Simulation summary

With r²SCAN with HSE06 band edges, we obtain for a TaN contact to InAs(110) (remark: this method failed a lab check: a barrier's change between two contacts on one III–V crystal; this method failed a lab check: a barrier's change between two nitrides or other such compounds on Si or Ge) a barrier height ΦBn of -0.382 eV and a barrier height ΦBp of 0.631 eV.